According to LAK, monoclinic intermetallic VAg2 (space group C2/m) has a mean density of states in a window of roughly ±0.4 eV centred on EF of 0.566 states/eV per atom.
According to r2SCAN, NiAs-type IrSn (space group P63/mmc) has a reflectivity R(λ = 589 nm) of 59.77 %, a refractive index n (λ = 589 nm) of 2.146, an imaginary part of the refractive index at 589 nm of 3.382, a refractive index n (λ = 193 nm) of 1.558 and an imaginary part of the refractive index at 193 nm of 2.511.
At the N12 level, hexagonal C2Hf2SSeZr2 (space group P-6m2) (3 + 3 superlattice) shows a computed energy gap of 0.00 eV.
At the HISS level, cubic intermetallic MgCoNiIn (space group F-43m) shows a mean density of states in a window of roughly ±0.4 eV centred on EF of 0.279 states/eV per atom, a near-EF spin polarization of -7.35 % and a largest on-site spin moment of 1.833 μ_B.